DFT results

formula & space group & system & method & remark & result & observed \\
\hline
monoclinic Ba$_3$In$_2$Bi$_3$Sb & #8 & - & r2SCAN & - & average distance between Bi and its 3 nearest neighbours 3.198 Å; average distance between Sb and its 3 nearest neighbours 3.001 Å & - \\
rhombohedral GeBi$_2$Te$_4$ & #166 & - & optB86b-vdW & - & calculated largest energy gap near the Fermi level 0.677 eV; calculated E$_{LUMO}$ − E$_{HOMO}$ 0.677 eV & band gap 0.2 eV (0 K) \\
tetragonal U$_2$Ni$_2$In(100) & #127 & thickness t = 7.4 Å & r2SCAN & doubtful: the cell isn't fully relaxed & surface energy γ 1.50 J/m2 & - \\
orthorhombic Ta$_5$B$_2$Ge & #69 & - & r2SCAN+SOC & - & density of states within about 0.4 eV of the Fermi energy 0.315 states/eV per atom & - \\
orthorhombic PuOsB$_2$ & #62 & Ta dopant on a Pu site (TaPu), sublattice concentration 1/8 & PBEsol & - & substitution energy E$_{sub}$ 0.64 eV & - \\
hexagonal TiNb$_2$C(10$\bar{1}$0) & #194 & thickness t = 5.3 Å & r2SCAN+SOC & - & density of states within about 0.2 eV of the Fermi energy 0.799 states/eV per atom & - \\
MnBiSe$_2$Br & - & (001) thin film, ≈13-Å-thick layer & LDA & not the ground state & calculated bandgap 0.00 eV & - \\
post-perovskite MgGeO3 & Cmcm & C substituting for O (4-fold site), 1 in 30 & PBEsol & - & substitution energy E$_{sub}$ 8.45 eV & - \\
FrLuSe2 & R-3m & - & r2SCAN+rVV10 & - & calculated direct band gap 2.369 eV & - \\
ZrNb2MoS8 & Imm2 & neutral H interstitial, 24-atom cell, from the pure elements & optB88-vdW & doubtful: it includes the strain energy of another functional's geometry & ΔE$_f$ -0.54 eV & - \\
orthorhombic IrGeP & #31 & - & HISS & - & CBM effective mass 0.59 m0 & - \\
Ba2TiNbO6 & Fm-3m & neutral Ba vacancy, 40-atom cell & r2SCAN+SOC & - & density of states within about 0.4 eV of the Fermi energy 0.180 states/eV per atom & - \\
hexagonal V$_2$GaC & #194 & - & optB86b-vdW & - & density of states within about 0.4 eV of the Fermi energy 0.588 states/eV per atom & - \\
In2Al4N5As & P3m1 & Er substituting for In (site 2 of 2), 1 in 8 & PBEsol & - & a-axis lattice constant 3.351 Å; unit-cell parameter c 17.08 Å; doped-site bond distance d$_{avg}$, averaged over the 4 nearest neighbours 2.189 Å; volumetric strain based on volume per atom 0.359 % & - \\
orthorhombic ScIn$_2$S$_4$ & #74 & neutral Sc antisite on the In site (ScIn) (4-fold site), 28-atom supercell, referenced to the pure elements & PBEsol & - & ΔE$_f$ -2.65 eV & - \\
triclinic Y$_6$GeP$_2$Se$_3$ & #2 & neutral Se vacancy (VSe) (site 1 of 2), 36-atom supercell, referenced to the pure elements & r2SCAN & - & ΔE$_f$ 4.74 eV & - \\
Nd2Fe2O3Se2 & I4/mmm & - & EV93 & - & magnetic moment 1.50 μ_B/atom & - \\
BiSe2 & C2/m & sheet, 1 layer & r2SCAN+D3(BJ) & - & E$_{vac}$ − E$_{CBM}$ 4.13 eV & - \\
CaPt4Ag & F-43m & Cd substituting for Ag, 1 in 8 & r2SCAN+SOC & - & substitution energy E$_{sub}$ -0.57 eV & - \\
rhombohedral SmCuO$_2$(11$\bar{2}$0) & #166 & thickness t = 3.6 Å & N12 & - & magnetic moment 1.25 μ_B/atom & - \\
monoclinic IrPt$_7$Ni$_2$ & #8 & - & SOGGA & doubtful: it includes the strain energy of another functional's geometry & enthalpy of mixing ΔH$_{mix}$ from the R$\bar{3}$m end members Ir$_4$Ni and Pt$_4$Ni 24.35 meV atom⁻¹ & - \\
rhombohedral ScPd$_3$Au$_3$ & #148 & - & PBEsol & - & bulk modulus B$_0$ 168 GPa & - \\
trigonal BaInSnH & #156 & Ga dopant on an In site (GaIn), x_Ga = 25% & HSE06 & - & a-axis lattice constant 4.717 Å; unit-cell parameter c 5.423 Å; d$_{avg}$ (doped site to nearest atom) 1.726 Å; volumetric strain based on volume per atom -2.344 % & - \\
Sc4AsS3 & I4/mmm & (100) surface, 5.2 Å film & r2SCAN+D3(BJ)-ATM & doubtful & density of states within about 0.2 eV of the Fermi energy 0.502 states/eV per atom & - \\
orthorhombic ordered AlP$_{0.875}$As$_{0.125}$ & #38 & neutral P vacancy (VP) (site 2 of 5), simulation box of 32 atoms & rMGGAC & - & highest spin moment of any atom 0.065 Bohr magnetons & - \\
GeS2 & I-42d & Re substituting for Ge, 1 in 10 & r2SCAN & - & a-axis lattice constant 5.646 Å; unit-cell parameter c 9.176 Å; doped-site bond distance d$_{avg}$, averaged over the 4 nearest neighbours 2.224 Å; volumetric strain based on volume per atom 1.101 % & - \\
rhombohedral SrCaIr$_3$Rh & #160 & - & PBEsol & - & cell volume per atom 18.0 Å^3/atom & - \\
triclinic ordered NbWS$_{2.5}$Se$_{1.5}$ & #1 & As dopant on a Se site (AsSe) (site 3 of 3), sublattice concentration 1/6 & r2SCAN+rVV10 & - & density of states within about 0.4 eV of the Fermi energy 0.517 states/eV per atom & - \\
tetragonal aluminum nitride (AlN) & #136 & - & TASK & - & calculated bandgap 5.53 eV & AlN (wurtzite, P63mc): band gap 6.2 eV (298 K) \\
tetragonal Ag$_9$Cu(110) & #83 & thickness t = 9.0 Å & r2SCAN & - & mean nearest-neighbour distance 2.778 Å; separation of the film's two opposite outermost atomic planes 8.055 Å; separation of the closest pair of atoms 2.726 Å & - \\
tetragonal Ti$_4$CuGa$_5$ & #83 & - & PET-OMAD-S (machine-learned potential) & - & isotropic shear modulus μ (Hill approximation) 57.17 GPa; isotropic Young's modulus in the Voigt–Reuss–Hill (VRH) scheme 146.9 GPa; C$_{11}$ 174.9 GPa; C$_{12}$ 77.97 GPa; C$_{13}$ 87.31 GPa; C$_{33}$ 169.3 GPa & - \\
monoclinic HfSnS$_4$ & #11 & isolated sheet, 2-layer-thick film & PBEsol & - & calculated direct band gap 1.542 eV & - \\